DFT results

When H<sub>2</sub> adsorbed on the Mo(110) surface is calculated with RPBE//rev-vdW-DF2 (remark: the same calculation in rev-vdW-DF2 missed its lab check on binding energies), the harmonic free energy of adsorption at 10 Pa (200 °C) is 0.73 eV, the harmonic free energy of adsorption at 10 Pa (300 °C) is 0.93 eV and the harmonic free energy of adsorption at 10 Pa (400 °C) is 1.12 eV.
When SiH2Cl2 adsorbed on Ni/Si-terminated NiSi(111) is calculated with rev-vdW-DF2 (remark: this method missed its lab check on binding energies), the harmonic free energy of adsorption at 10 Pa (200 °C) is 0.76 eV, the harmonic free energy of adsorption at 10 Pa (300 °C) is 0.98 eV and the harmonic free energy of adsorption at 10 Pa (400 °C) is 1.21 eV.
When MeCpH adsorbed on Ir(111) (MeCpH: 1-methylcyclopentadiene) is calculated with r2SCAN+rVV10//rev-vdW-DF2 (remark: the same calculation in rev-vdW-DF2 missed its lab check on binding energies), the harmonic free energy of adsorption at 10 Pa (200 °C) is -1.45 eV, the harmonic free energy of adsorption at 10 Pa (300 °C) is -1.15 eV and the harmonic free energy of adsorption at 10 Pa (400 °C) is -0.84 eV.
We ran rev-vdW-DF2 on O<sub>2</sub>* on Si-terminated C54-TiSi<sub>2</sub>(111) (remark: this method missed its lab check on binding energies; some starts fell apart, so it may be short-lived) and found that its harmonic free energy of adsorption at 10 Pa (200 °C) is -1.29 eV, its harmonic free energy of adsorption at 10 Pa (300 °C) is -1.05 eV and its harmonic free energy of adsorption at 10 Pa (400 °C) is -0.81 eV.
When SiBrI3 adsorbed on Si-terminated hexagonal MoSi2(10-11) is calculated with optB88-vdW//rev-vdW-DF2 (remark: the same calculation in rev-vdW-DF2 missed its lab check on binding energies), the harmonic free energy of adsorption at 10 Pa (200 °C) is 0.52 eV, the harmonic free energy of adsorption at 10 Pa (300 °C) is 0.79 eV and the harmonic free energy of adsorption at 10 Pa (400 °C) is 1.06 eV.
When CoO adsorbed on the Co(0001) surface is calculated with RPBE//rev-vdW-DF2 (remark: the same calculation in rev-vdW-DF2 missed its lab check on binding energies), the harmonic free energy of adsorption at 10 Pa (200 °C) is -2.24 eV, the harmonic free energy of adsorption at 10 Pa (300 °C) is -1.98 eV and the harmonic free energy of adsorption at 10 Pa (400 °C) is -1.72 eV.
We ran optB88-vdW//rev-vdW-DF2 on Hhfac adsorbed on Al-terminated θ-CuAl2(001) (Hhfac: hexafluoroacetylacetone (enol)) (remark: the same calculation in rev-vdW-DF2 missed its lab check on binding energies) and found that its harmonic free energy of adsorption at 10 Pa (200 °C) is -1.79 eV, its harmonic free energy of adsorption at 10 Pa (300 °C) is -1.48 eV and its harmonic free energy of adsorption at 10 Pa (400 °C) is -1.17 eV.
We ran r2SCAN+rVV10//rev-vdW-DF2 on atomic bromine adsorbed on Al<sub>3</sub>Sc(111) exposing both Al and Sc atoms (remark: the same calculation in rev-vdW-DF2 missed its lab check on binding energies) and found that its harmonic free energy of adsorption at 10 Pa (200 °C) is -2.65 eV, its harmonic free energy of adsorption at 10 Pa (300 °C) is -2.45 eV and its harmonic free energy of adsorption at 10 Pa (400 °C) is -2.25 eV.
When PF<sub>3</sub> adsorbed on Ru/Si-terminated CsCl-type RuSi(110) is calculated with rev-vdW-DF2 (remark: this method missed its lab check on binding energies), the harmonic free energy of adsorption at 10 Pa (200 °C) is -0.27 eV, the harmonic free energy of adsorption at 10 Pa (300 °C) is -0.02 eV and the harmonic free energy of adsorption at 10 Pa (400 °C) is 0.22 eV.
When I adatom on the Si-terminated (111) surface of NiSi<sub>2</sub> is calculated with RPBE//rev-vdW-DF2 (remark: the same calculation in rev-vdW-DF2 missed its lab check on binding energies), the harmonic free energy of adsorption at 10 Pa (200 °C) is -1.08 eV, the harmonic free energy of adsorption at 10 Pa (300 °C) is -0.88 eV and the harmonic free energy of adsorption at 10 Pa (400 °C) is -0.67 eV.
We ran r2SCAN+rVV10//rev-vdW-DF2 on PH<sub>3</sub> surface species on a CoSi<sub>2</sub>(111) slab with silicon termination (remark: the same calculation in rev-vdW-DF2 missed its lab check on binding energies) and found that its harmonic free energy of adsorption at 10 Pa (200 °C) is -0.30 eV, its harmonic free energy of adsorption at 10 Pa (300 °C) is -0.05 eV and its harmonic free energy of adsorption at 10 Pa (400 °C) is 0.19 eV.
We ran optB88-vdW//rev-vdW-DF2 on CH<sub>4</sub> surface species on a RuAl(100) slab with aluminum termination (remark: the same calculation in rev-vdW-DF2 missed its lab check on binding energies) and found that its harmonic free energy of adsorption at 10 Pa (200 °C) is 0.64 eV, its harmonic free energy of adsorption at 10 Pa (300 °C) is 0.79 eV and its harmonic free energy of adsorption at 10 Pa (400 °C) is 0.93 eV.
We ran r2SCAN+rVV10//rev-vdW-DF2 on surface-bound CH<sub>3</sub>NCH<sub>2</sub> on (210)-oriented HfSi (silicon termination, axial lengths b < c < a) (remark: the same calculation in rev-vdW-DF2 missed its lab check on binding energies) and found that its harmonic free energy of adsorption at 10 Pa (200 °C) is -0.43 eV, its harmonic free energy of adsorption at 10 Pa (300 °C) is -0.15 eV and its harmonic free energy of adsorption at 10 Pa (400 °C) is 0.12 eV.
When surface-bound PF<sub>3</sub> on (001)-oriented, Mo/N-terminated beta-phase Mo<sub>2</sub>N is calculated with rev-vdW-DF2 (remark: this method missed its lab check on binding energies; some starts fell apart, so it may be short-lived), the harmonic free energy of adsorption at 10 Pa (200 °C) is -0.24 eV, the harmonic free energy of adsorption at 10 Pa (300 °C) is 0.01 eV and the harmonic free energy of adsorption at 10 Pa (400 °C) is 0.26 eV.
When cyclo[CH2CH2CH2CH2CH2CH2CHCH] adsorbed on Cu(111) is calculated with rev-vdW-DF2 (remark: this method missed its lab check on binding energies), the harmonic free energy of adsorption at 10 Pa (200 °C) is 0.49 eV, the harmonic free energy of adsorption at 10 Pa (300 °C) is 0.76 eV and the harmonic free energy of adsorption at 10 Pa (400 °C) is 1.02 eV.
We ran r2SCAN+rVV10//rev-vdW-DF2 on Al(C<sub>2</sub>H<sub>5</sub>)I<sub>2</sub> surface species on an Al<sub>3</sub>Ti(110) slab with aluminum termination (remark: the same calculation in rev-vdW-DF2 missed its lab check on binding energies) and found that its harmonic free energy of adsorption at 10 Pa (200 °C) is -0.74 eV, its harmonic free energy of adsorption at 10 Pa (300 °C) is -0.45 eV and its harmonic free energy of adsorption at 10 Pa (400 °C) is -0.18 eV.
When SiH(CH<sub>3</sub>)<sub>3</sub> adsorbed on the Ru(0001) surface is calculated with optB88-vdW//rev-vdW-DF2 (remark: the same calculation in rev-vdW-DF2 missed its lab check on binding energies), the harmonic free energy of adsorption at 10 Pa (200 °C) is 0.59 eV, the harmonic free energy of adsorption at 10 Pa (300 °C) is 0.81 eV and the harmonic free energy of adsorption at 10 Pa (400 °C) is 1.03 eV.
We ran optB88-vdW//rev-vdW-DF2 on Rh(Me-amd)(CO)2 adsorbed on Al/Rh-terminated RhAl(110) (Me-amd: N,N'-dimethylacetamidinate) (remark: the same calculation in rev-vdW-DF2 missed its lab check on binding energies) and found that its harmonic free energy of adsorption at 10 Pa (200 °C) is -1.45 eV, its harmonic free energy of adsorption at 10 Pa (300 °C) is -1.13 eV and its harmonic free energy of adsorption at 10 Pa (400 °C) is -0.80 eV.
We ran optB88-vdW//rev-vdW-DF2 on SiH2Br2 adsorbed on Si-terminated Mo3Si(110) (remark: the same calculation in rev-vdW-DF2 missed its lab check on binding energies; some starts fell apart, so it may be short-lived) and found that its harmonic free energy of adsorption at 10 Pa (200 °C) is -0.27 eV, its harmonic free energy of adsorption at 10 Pa (300 °C) is 0.00 eV and its harmonic free energy of adsorption at 10 Pa (400 °C) is 0.26 eV.
We ran rev-vdW-DF2 on HMe-amd adsorbed on Rh(111) (HMe-amd: N,N'-dimethylacetamidine) (remark: this method missed its lab check on binding energies) and found that its harmonic free energy of adsorption at 10 Pa (200 °C) is -0.48 eV, its harmonic free energy of adsorption at 10 Pa (300 °C) is -0.16 eV and its harmonic free energy of adsorption at 10 Pa (400 °C) is 0.16 eV.
When cyclo[CH<sub>2</sub>CH<sub>2</sub>CH<sub>2</sub>CH<sub>2</sub>CHCH]/TiSi(210) (Si termination, b < c < a) is calculated with r2SCAN+rVV10//rev-vdW-DF2 (remark: the same calculation in rev-vdW-DF2 missed its lab check on binding energies), the harmonic free energy of adsorption at 10 Pa (200 °C) is 0.35 eV, the harmonic free energy of adsorption at 10 Pa (300 °C) is 0.59 eV and the harmonic free energy of adsorption at 10 Pa (400 °C) is 0.83 eV.
We ran optB88-vdW//rev-vdW-DF2 on surface-bound Al(N(CH<sub>3</sub>)<sub>2</sub>)2F on Al<sub>3</sub>Ta(110) with aluminum termination (remark: the same calculation in rev-vdW-DF2 missed its lab check on binding energies) and found that its harmonic free energy of adsorption at 10 Pa (200 °C) is -1.53 eV, its harmonic free energy of adsorption at 10 Pa (300 °C) is -1.21 eV and its harmonic free energy of adsorption at 10 Pa (400 °C) is -0.89 eV.
When CH2C(OH)CHCO adsorbed on Ni(111) is calculated with RPBE//rev-vdW-DF2 (remark: the same calculation in rev-vdW-DF2 missed its lab check on binding energies), the harmonic free energy of adsorption at 10 Pa (200 °C) is 0.69 eV, the harmonic free energy of adsorption at 10 Pa (300 °C) is 1.00 eV and the harmonic free energy of adsorption at 10 Pa (400 °C) is 1.30 eV.
We ran RPBE//rev-vdW-DF2 on HCl on Si/Ti-terminated Ti<sub>5</sub>Si<sub>3</sub>(0001) (remark: the same calculation in rev-vdW-DF2 missed its lab check on binding energies; the program warned about an electronic state) and found that its harmonic free energy of adsorption at 10 Pa (200 °C) is 0.92 eV, its harmonic free energy of adsorption at 10 Pa (300 °C) is 1.12 eV and its harmonic free energy of adsorption at 10 Pa (400 °C) is 1.32 eV.